Rh3Lu3Li2NaSb3 in No. 44 by SCAN (remark: doubtful: it includes the strain energy of another functional's geometry) => ΔH_mix relative to LiLuRhSb (F-43m) and NaLuRhSb (F-43m) 4.401 meV per atom